Simulation summary

Crystal, Space group, Theory, Result
SrZnPBr, "R-3m, no. 166", r2SCAN+rVV10, ab-plane effective electron mass 0.14 m_0
AuScSnTe3, "P21/m, no. 11", r2SCAN+rVV10, effective mass of electrons at an angle of 15° to the crystallographic a axis 0.23 m_0; electron effective mass me* along the b direction 0.37 m_0; me* at 15° from the ab-plane normal 1.6 m_0
Mn3Fe2O8, "Pmn21, no. 31", r2SCAN+U, electron effective mass along a 2.1 m_0; c-axis electron effective mass 3.0 m_0; electron effective mass me* along the b direction 6.4 m_0
C6H4S4, P21/c, r2SCAN+rVV10, me* at 15° from the ab-plane normal 0.81 m_0; effective mass of electrons at an angle of 15° to the crystallographic a axis 1.3 m_0; electron effective mass me* along the b direction 18 m_0
C16H12O10, "P-1, no. 2", r2SCAN+rVV10, electron effective mass at 13° from the c axis 6.7 m_0; effective mass of conduction electrons along a direction inclined 24° to the reciprocal lattice vector a* 11 m_0; me* (27° from [110]) 28 m_0
MnSnO4, "Cmmm, no. 65", r2SCAN+U, electron effective mass along a 0.37 m_0; electron effective mass me* along the b direction 0.71 m_0; c-axis electron effective mass 0.72 m_0
KAcCu2H6, "C2/c, no. 15", r²SCAN, electron effective mass at 8° from the c axis 0.46 m_0; effective mass of conduction electrons along a direction inclined 8° to the reciprocal lattice vector a* 0.59 m_0; electron effective mass me* along the b direction 0.94 m_0
AgInSiSe4, I-4, r2SCAN+rVV10, ab-plane effective electron mass 0.20 m_0; c-axis electron effective mass 0.23 m_0